First-principles data

Task: estimate the r2SCAN with spin–orbit coupling result for electrons in antifluorite Rb2Se in Fm-3m.
Answer: Seebeck coefficient at 900 K and a carrier concentration of 1e+18 cm⁻³ -496 μV/K, Seebeck coefficient at 900 K and a carrier concentration of 1e+19 cm⁻³ -301 μV/K and Seebeck coefficient at 900 K and a carrier concentration of 1e+20 cm⁻³ -127 μV/K

Q: What does r2SCAN with spin–orbit coupling give for electrons in L12 ZrPt3 in Pm-3m (remark: The undoped crystal's own electrons and holes change the coefficient by 10 μV/K or more up to 10²¹ per cm³ at 300 K, up to 10²¹ at 600 K and up to 10²¹ at 900 K, and the second set's often at heavier doping and lower temperature too. Those values hang on the overlap, and on giving electrons and holes the same relaxation time. HSE06 gives these bands no gap)?
A: The Seebeck coefficient at 900 K and a carrier concentration of 1e+18 cm⁻³ is -24 μV/K, the Seebeck coefficient at 900 K and a carrier concentration of 1e+19 cm⁻³ is -24 μV/K, the Seebeck coefficient at 900 K and a carrier concentration of 1e+20 cm⁻³ is -26 μV/K and the Seebeck coefficient at 900 K and a carrier concentration of 1e+21 cm⁻³ is -40 μV/K.